substitutional magnesium (Mg_In) with additional hydrogen near the a-Al2O3/a-In3GaZn2O8 heterointerface, 2.4 Å deep in a-In3GaZn2O8, measured from interface 1
functional: HSE06 hybrid DFT
remark: one site in one model; this method missed its lab check
thermodynamic transition level ε(+2/0) relative to the valence band maximum of amorphous In3GaZn2O8: 1.08 eV

O-vacancy defect near the interface of an amorphous HfO2 film on amorphous In3GaZn2O8, 0.4 Å from interface 1 in a-HfO2, coordinated by 2 Hf, 1 In and 1 Zn
functional: HISS
remark: one site in one model; a metastable level in HSE06; the same calculation in HSE06 missed its lab check
thermodynamic transition level ε(+1/0) relative to the valence band maximum of amorphous In3GaZn2O8: 2.19 eV